the tetragonal (P42/nmc) phase of Hf0.5Zr0.5O2 doped with Al on 6.25% of cation sites, with 1.56% of the O sites vacant for charge compensation (lattice-matched to the polar phase's (001) plane under 0% biaxial strain, own minimum-energy orientation, cation disorder from a single Hf15Zr15Al2O63 SQS) was studied in r2SCAN+rVV10 (remark: the tetragonal cell is distorted, and is tetragonal only on average; the atoms moved further after the cell was relaxed, which leaves some stress), where its effective coordination number of aluminum equals 4.0, its mean bond distance of Al to its bonded neighbours equals 1.804 Å, its effective coordination number of hafnium equals 6.1, its mean bond distance of Hf to its bonded neighbours equals 2.106 Å, its effective coordination number of zirconium equals 6.7 and its mean bond distance of Zr to its bonded neighbours equals 2.151 Å.
NaCl-type Al0.67Sc0.33N with Gd substituting 8.33% of the cations (zero stress, one Al28Sc16Gd4N48 special quasirandom structure (SQS)) was studied in r2SCAN+rVV10, where its effective coordination number of aluminum equals 5.6, its mean bond distance of Al to its bonded neighbours equals 2.081 Å, its effective coordination number of scandium equals 5.7, its mean bond distance of Sc to its bonded neighbours equals 2.185 Å, its effective coordination number of gadolinium equals 5.9 and its mean bond distance of Gd to its bonded neighbours equals 2.300 Å.
zinc blende Al0.75Sc0.25N doped with Hf on 12.5% of cation sites, charge-compensated by cation vacancies on 4.17% of cation sites (zero stress, one Al28Sc12Hf6N48 special quasirandom structure (SQS)) was studied in r2SCAN+rVV10, where its effective coordination number of aluminum equals 4.0, its mean bond distance of Al to its bonded neighbours equals 1.910 Å, its effective coordination number of scandium equals 4.0, its mean bond distance of Sc to its bonded neighbours equals 2.079 Å, its effective coordination number of hafnium equals 4.1 and its mean bond distance of Hf to its bonded neighbours equals 2.050 Å.
layered hexagonal (held flat) AlN with Mg on 16.7% of the cation sites and Zr on 16.7% of the cation sites (stress-free, one quasi-random Al32Mg8Zr8N48 cell) was studied in r2SCAN+rVV10, where its effective coordination number of aluminum equals 4.4, its mean bond distance of Al to its bonded neighbours equals 1.964 Å, its effective coordination number of magnesium equals 4.8, its mean bond distance of Mg to its bonded neighbours equals 2.102 Å, its effective coordination number of zirconium equals 4.8 and its mean bond distance of Zr to its bonded neighbours equals 2.100 Å.
Within r2SCAN+rVV10, the antipolar Pbca phase of ZrO2 with Al substituted on 18.8% of the cation sites and 4.69% of the O sites vacant for charge compensation (zero stress, one Zr26Al6O61 special quasirandom structure (SQS)) is found to have an effective coordination number of aluminum of 5.0, a mean bond distance of Al to its bonded neighbours of 1.888 Å, an effective coordination number of zirconium of 6.5, a mean bond distance of Zr to its bonded neighbours of 2.136 Å, an effective coordination number of oxygen of 3.1 and a mean bond distance of O to its bonded neighbours of 2.072 Å.
wurtzite AlN doped with 33.3% Gd on the cation sites ((0001)-oriented film at 0% biaxial strain, single Al32Gd16N48 special quasirandom structure) was studied in r2SCAN+rVV10, where its effective coordination number of aluminum equals 3.9, its mean bond distance of Al to its bonded neighbours equals 1.924 Å, its effective coordination number of gadolinium equals 4.0, its mean bond distance of Gd to its bonded neighbours equals 2.259 Å, its effective coordination number of nitrogen equals 3.3 and its mean bond distance of N to its bonded neighbours equals 1.966 Å.
Within r2SCAN+rVV10, B3-type AlN with cation-site occupancies of 33.3% Mg and 16.7% Ta (zero stress, one Al24Mg16Ta8N48 special quasirandom structure (SQS)) is found to have an effective coordination number of aluminum of 3.8, a mean bond distance of Al to its bonded neighbours of 1.899 Å, an effective coordination number of tantalum of 3.9, a mean bond distance of Ta to its bonded neighbours of 1.937 Å, an effective coordination number of magnesium of 3.8 and a mean bond distance of Mg to its bonded neighbours of 2.066 Å.
Within r2SCAN+rVV10, AlN (wurtzite), Ca content 25% and Ti content 25% of cation sites (zero stress, one Al24Ca12Ti12N48 special quasirandom structure (SQS)) is found to have an effective coordination number of aluminum of 3.9, a mean bond distance of Al to its bonded neighbours of 1.908 Å, an effective coordination number of calcium of 4.1, a mean bond distance of Ca to its bonded neighbours of 2.310 Å, an effective coordination number of titanium of 3.7 and a mean bond distance of Ti to its bonded neighbours of 1.916 Å.
Within r2SCAN+rVV10, sphalerite-type AlN with Y occupying 4.17% of the cation sublattice (zero stress, one Al46Y2N48 special quasirandom structure (SQS)) is found to have an effective coordination number of aluminum of 4.0, a mean bond distance of Al to its bonded neighbours of 1.896 Å, an effective coordination number of yttrium of 4.0, a mean bond distance of Y to its bonded neighbours of 2.173 Å, an effective coordination number of nitrogen of 3.9 and a mean bond distance of N to its bonded neighbours of 1.899 Å.
Within r2SCAN+rVV10, AlN (wurtzite), Li content 16.7% and V content 16.7% of cation sites (zero stress, one Al32Li8V8N48 special quasirandom structure (SQS)) is found to have an effective coordination number of aluminum of 3.9, a mean bond distance of Al to its bonded neighbours of 1.883 Å, an effective coordination number of lithium of 3.6, a mean bond distance of Li to its bonded neighbours of 2.021 Å, an effective coordination number of vanadium of 3.7 and a mean bond distance of V to its bonded neighbours of 1.819 Å.
Within r2SCAN+rVV10, layered hexagonal phase of Al0.83Sc0.17N with a gallium cation fraction of 8.33%, constrained to stay flat (zero stress, one Al36Sc8Ga4N48 special quasirandom structure (SQS)) is found to have an effective coordination number of aluminum of 4.6, a mean bond distance of Al to its bonded neighbours of 1.961 Å, an effective coordination number of gallium of 4.6, a mean bond distance of Ga to its bonded neighbours of 1.999 Å, an effective coordination number of scandium of 4.9 and a mean bond distance of Sc to its bonded neighbours of 2.096 Å.
AlN in the flat-layer P6_3/mmc-type hexagonal structure (planarity imposed), with Zn on 25% and V on 12.5% of cation sites (zero stress, one Al30Zn12V6N48 special quasirandom structure (SQS)) was studied in r2SCAN+rVV10, where its effective coordination number of aluminum equals 4.4, its mean bond distance of Al to its bonded neighbours equals 1.937 Å, its effective coordination number of vanadium equals 4.0, its mean bond distance of V to its bonded neighbours equals 1.870 Å, its effective coordination number of zinc equals 4.3 and its mean bond distance of Zn to its bonded neighbours equals 2.042 Å.
Within r2SCAN+rVV10, wurtzite Al0.67Sc0.33N co-doped with Ti on 8.33% of cation sites and C on 8.33% of anion sites (zero stress, one Al28Sc16Ti4C4N44 special quasirandom structure (SQS)) is found to have an effective coordination number of aluminum of 4.0, a mean bond distance of Al to its bonded neighbours of 1.915 Å, an effective coordination number of scandium of 4.0, a mean bond distance of Sc to its bonded neighbours of 2.091 Å, an effective coordination number of titanium of 4.0 and a mean bond distance of Ti to its bonded neighbours of 1.964 Å.
Within r2SCAN+rVV10, (Be, O)-codoped rock-salt Al0.67Sc0.33N with 4.17% of the cations replaced by Be and 4.17% of the anions by O (zero stress, one Al30Sc16Be2N46O2 special quasirandom structure (SQS)) is found to have an effective coordination number of aluminum of 5.8, a mean bond distance of Al to its bonded neighbours of 2.060 Å, an effective coordination number of scandium of 5.9, a mean bond distance of Sc to its bonded neighbours of 2.159 Å, an effective coordination number of beryllium of 3.0 and a mean bond distance of Be to its bonded neighbours of 1.746 Å.
Within r2SCAN+rVV10, anatase-type TiO2 containing 1 oxygen vacancy and 2 Ti-site Al for every 12 formula units (energetically most favorable arrangement found, stress-free cell (C2/m)) (remark: not checked against measurements) is found to have an Al effective coordination number of 4.9, a Δr_max(Al) from the ideal site of 0.30 Å and a Δr_max(O) from the ideal site of 1.21 Å.
Within r2SCAN+rVV10, the tetragonal (P42/nmc) phase of HfO2 doped with Al on 12.5% of cation sites, with 3.12% of the O sites vacant for charge compensation (lattice-matched to the polar phase's (001) plane under -2% biaxial strain, own minimum-energy orientation, cation disorder from a single Hf28Al4O62 SQS) (remark: the tetragonal cell is distorted, and is tetragonal only on average) is found to have an effective coordination number of aluminum of 4.2, a mean bond distance of Al to its bonded neighbours of 1.798 Å, an effective coordination number of hafnium of 6.5, a mean bond distance of Hf to its bonded neighbours of 2.119 Å, an effective coordination number of oxygen of 3.0 and a mean bond distance of O to its bonded neighbours of 2.067 Å.
Within r2SCAN+rVV10, anatase-type TiO2 with Ti-site co-doping by 1 Al and 1 P per 16 formula units (most stable configuration found, fully relaxed cell, P1 symmetry) (remark: not checked against measurements) is found to have an Al effective coordination number of 4.9, a Δr_max(Al) from the ideal site of 0.39 Å, an average P–ligand bond length of 1.549 Å, a minimum P bond distance d_min of 1.522 Å, a P effective coordination number of 4 and a Δr_max(P) from the ideal site of 0.49 Å.
Within r2SCAN+rVV10, AlN (wurtzite), Zn content 8.33% and Ti content 8.33% of cation sites ((0001)-oriented film at -3% biaxial strain, single Al40Zn4Ti4N48 special quasirandom structure) is found to have an effective coordination number of aluminum of 4.0, a mean bond distance of Al to its bonded neighbours of 1.862 Å, an effective coordination number of zinc of 4.0, a mean bond distance of Zn to its bonded neighbours of 1.992 Å, an effective coordination number of titanium of 4.0 and a mean bond distance of Ti to its bonded neighbours of 1.899 Å.
Within r2SCAN+rVV10, tetragonal P42/nmc ZrO2 co-doped with Al on 12.5% of cation sites and F on 6.25% of anion sites (zero stress, one Zr28Al4O60F4 special quasirandom structure (SQS)) is found to have an effective coordination number of aluminum of 4.8, a mean bond distance of Al to its bonded neighbours of 1.857 Å, an effective coordination number of zirconium of 6.4, a mean bond distance of Zr to its bonded neighbours of 2.135 Å, an effective coordination number of oxygen of 3.0 and a mean bond distance of O to its bonded neighbours of 2.088 Å.
monoclinic Hf0.5Zr0.5O2, space group P21/c, with Al on 12.5% and Nb on 12.5% of cation sites (zero stress, one Hf12Zr12Al4Nb4O64 special quasirandom structure (SQS)) was studied in r2SCAN+rVV10, where its effective coordination number of aluminum equals 5.2, its mean bond distance of Al to its bonded neighbours equals 1.921 Å, its effective coordination number of hafnium equals 6.6, its mean bond distance of Hf to its bonded neighbours equals 2.118 Å, its effective coordination number of zirconium equals 6.5 and its mean bond distance of Zr to its bonded neighbours equals 2.121 Å.
AlN (wurtzite), Li content 8.33% and Si content 16.7% of cation sites (zero stress, one Al36Si8Li4N48 special quasirandom structure (SQS)) was studied in r2SCAN+rVV10, where its effective coordination number of aluminum equals 3.9, its mean bond distance of Al to its bonded neighbours equals 1.879 Å, its effective coordination number of silicon equals 3.9, its mean bond distance of Si to its bonded neighbours equals 1.767 Å, its effective coordination number of lithium equals 3.9 and its mean bond distance of Li to its bonded neighbours equals 1.993 Å.
Within r2SCAN+rVV10, layered hexagonal (held flat) Al0.67Sc0.33N with Mg on 2.08% of the cation sites and Hf on 2.08% of the cation sites (stress-free, one quasi-random Al30Sc16HfMgN48 cell) is found to have an effective coordination number of aluminum of 4.5, a mean bond distance of Al to its bonded neighbours of 1.978 Å, an effective coordination number of scandium of 4.9, a mean bond distance of Sc to its bonded neighbours of 2.112 Å, an effective coordination number of magnesium of 4.7 and a mean bond distance of Mg to its bonded neighbours of 2.118 Å.
O-substituted wurtzite Al0.75Sc0.25N (anion-site fraction 6.25%) with compensating cation vacancies (cation-site fraction 2.08%) ((0001)-oriented film at +1% biaxial strain, single Al35Sc12N45O3 special quasirandom structure) was studied in r2SCAN+rVV10, where its effective coordination number of aluminum equals 4.0, its mean bond distance of Al to its bonded neighbours equals 1.903 Å, its effective coordination number of scandium equals 4.1, its mean bond distance of Sc to its bonded neighbours equals 2.083 Å, its effective coordination number of nitrogen equals 3.8 and its mean bond distance of N to its bonded neighbours equals 1.936 Å.
layered hexagonal (held flat) AlN with Sc on 8.33% of the cation sites (clamped to the wurtzite phase's (0001) plane at +2% biaxial strain, one quasi-random Al44Sc4N48 cell) was studied in r2SCAN+rVV10, where its effective coordination number of aluminum equals 4.0, its mean bond distance of Al to its bonded neighbours equals 1.882 Å, its effective coordination number of scandium equals 4.6, its mean bond distance of Sc to its bonded neighbours equals 2.045 Å, its effective coordination number of nitrogen equals 4.0 and its mean bond distance of N to its bonded neighbours equals 1.891 Å.